Simulation summary

Within r²SCAN, a neutral O vacancy in spinel ZnIn2O4 (O-rich) is found to have a ΔEf of 4.28 eV. Sb2Si3O9 (P6_3/m, hexagonal) was studied in r2SCAN+rVV10, where its energy above hull (E_hull) equals 0.0 meV atom⁻¹, its cohesive energy Ec equals 5.75 eV atom⁻¹, its calculated density equals 4.18 g cm⁻³ and its ΔEf with SOC equals -2.480 eV atom⁻¹. Within HSE06, F on O's site in Y3CuO6 (P-1) (site 2i at 0.48 0.74 0.98) (remark: further charges may be stable) is found to have an ε(0/+) − Ev of 1.21 eV and an Ec − ε(0/+) of 1.05 eV. Nd on Mo's site in NdMoO4Br (P-1) (site 2i at 0.27 0.59 0.63) was studied in r2SCAN with HSE06 band edges (remark: further charges may be stable; 4f levels left out), where its ε(3-/-) − Ev equals 1.45 eV and its Ec − ε(3-/-) equals 1.62 eV.